Calculated properties

Formula, Space group, Method, Remark, "Energy of mixing ΔE_mix (reference states: MgZn4Te5 and MgCd4Te5, both in space group I-4) [meV per atom]"
MgZnCd3Te5, P1, LDA, doubtful: it includes the strain energy of another functional's geometry, 0.911